With r2SCAN+D3(BJ), we obtain for CdHgZn2S4 in I-4 a formation energy from the elements of -0.79 eV per atom.